{"formula": "orthorhombic Sr₂PtZn₇", "sg": "C222, #21", "case": "gold replacing zinc (Au_Zn) (site 4 of 5), 1 in 21", "xc": "PBEsol", "density of states within about 0.4 eV of the Fermi energy [states/eV per atom]": 0.455}
{"formula": "orthorhombic GaAl₂BAs₄", "sg": "Pmm2, #25", "case": "silicon replacing gallium (Si_Ga), 1 in 4", "xc": "HSE06", "calculated largest Eg near the Fermi energy [eV]": 1.158, "calculated energy of the lowest unoccupied state relative to the highest occupied state [eV]": 0.000}
{"formula": "TiPtNiZn", "sg": "I-4m2", "xc": "HSEsol", "density of states within about 0.4 eV of the Fermi energy [states/eV per atom]": 0.208}
{"formula": "rhombohedral Ga₄Al₃P₇", "sg": "R3, #146", "case": "arsenic replacing phosphorus (As_P) (site 3 of 3), 1 in 21", "xc": "MACE-MPA-0 (machine-learned potential)", "substitutional energy [eV]": 0.17}
{"formula": "(001)-oriented perovskite CaCrO₃ surface", "case": "10.5 Å film", "xc": "r2SCAN", "remark": "not the ground state", "density of states within about 0.2 eV of the Fermi energy [states/eV per atom]": 0.399, "spin polarization near EF [%]": 100, "maximum local spin moment [μB]": 1.990}
{"formula": "hexagonal BeY₃CrS₇", "sg": "P6₃, #173", "case": "neutral sulfur self-interstitial (Sᵢ), 24-atom cell", "xc": "SCAN0", "remark": "not the ground state", "calculated largest Eg near the Fermi energy [eV]": 2.435, "calculated energy of the lowest unoccupied state relative to the highest occupied state [eV]": 2.435, "net μ_spin per cell [μB]": 6, "maximum local spin moment [μB]": 3.033}
{"formula": "SrCa2Au3", "sg": "P4/mmm", "case": "(110) surface, 7.7 Å film", "xc": "HSE06", "calculated bandgap energy [eV]": 0.00}
{"formula": "(100)-oriented tetragonal Pt₈Ge surface", "sg": "I4/mmm, #139", "case": "12.4 Å film", "xc": "r²SCAN+SOC", "remark": "doubtful: it includes the strain energy of another functional's geometry", "surface energy per unit area [J/m²]": 1.54}
{"formula": "cuprite (copper(I) oxide)", "case": "(311) facet, 5.1 Å film", "experiment": "Cu2O (Pn-3m): electron affinity 3.1 eV (approximate value)", "xc": "PBEsol", "electron affinity (EA) [eV]": 4.56}
{"formula": "(100)-oriented orthorhombic ordered In₀.₅Ga₀.₅S₀.₅Se₀.₅ surface", "sg": "Pmn2₁, #31", "case": "3.9 Å film", "xc": "HSE06", "ionization energy [eV]": 6.00}
{"formula": "WO3", "sg": "Pbcn", "experiment": "WO3 (P21/c): band gap 2.8 eV (n-type)", "xc": "B1WC", "calculated largest Eg near the Fermi energy [eV]": 2.759, "calculated energy of the lowest unoccupied state relative to the highest occupied state [eV]": 2.759}
{"formula": "WCl3Br", "sg": "C2/m", "case": "I substituting for Br, 1 in 6", "xc": "LDA", "remark": "doubtful: it includes the strain energy of another functional's geometry", "substitutional energy [eV]": 0.51}
{"formula": "Pd2CuIn", "sg": "I4/mmm", "case": "(100) surface, 8.1 Å film", "xc": "PBEsol", "workfunction [eV]": 4.55}
{"formula": "trigonal In₅AlP₅Sb", "sg": "P3m1, #156", "case": "neutral aluminum vacancy defect (v_Al), 48-atom cell", "xc": "mBEEF", "remark": "doubtful: the moment doesn't fit the electron count, so bands are partly filled on this k-mesh", "net μ_spin per cell [μB]": 1.445, "maximum local spin moment [μB]": 0.282}
{"formula": "AuCu3-type YPd₃", "case": "neutral palladium vacancy defect (v_Pd), 32-atom cell", "xc": "r²SCAN+D3(BJ)-ATM", "density of states within about 0.4 eV of the Fermi energy [states/eV per atom]": 0.449}
{"formula": "rhombohedral LiLuC₂O₆", "sg": "R3̄, #148", "case": "barium replacing lutetium (Ba_Lu), 1 in 4", "xc": "PBEsol", "net μ_spin per cell [μB]": 1, "maximum local spin moment [μB]": 0.039}